Calculated properties

bare tetragonal SrTiO3(001), TiO2-ended, ordered monolayer of C6H6O (R-OH → RO* + H*, R = phenyl, H* on a surface anion), 3.3 molecules per square nanometre, with 1 in the computational cell
functional: rev-vdW-DF2
remark: this kind of calculation missed its lab check; such changes were mostly too negative
coating-induced vacuum level shift without band bending: -0.32 eV

alpha-quartz SiO₂ in P3₂21, no. 154, Pb_Si, charge -1, spin 1/2, about C1 symmetry, nucleus: Pb with 4 O at 2.10 to 2.18 Å, part of the defect and with the most spin
functional: r2SCAN on HSE06 geometries
Voronoi spin population of the atom: 0.319 electrons

amorphous multicomponent oxide with In, Ga and Zn cations in a mole ratio of 5:1:6, 6 Ga atoms, defect-free, melt-quenched sample 7
functional: HSE06 on r2SCAN geometries
remark: such values missed their lab check; a learned potential made the glass
⁷¹Ga C_Q magnitude averaged over all sites: 13.2 MHz

perovskite-type BaTiO₃ in which lanthanum replaces 4 of the barium atoms and gallium replaces 4 of the titanium atoms in 8 formula units, single quasirandom supercell relaxed to zero stress, Cc, pseudocubic axes ordered a ≤ b ≤ c
functional: PBEsol on r2SCAN+rVV10 geometries
remark: not checked against measurements
average BEC of Ba along a: 2.86 e
mean Born charge of barium in the b direction: 2.86 e
average c-axis Born charge of barium: 2.91 e
average BEC of La along a: 4.27 e
mean Born charge of lanthanum in the b direction: 4.27 e
average c-axis Born charge of lanthanum: 4.36 e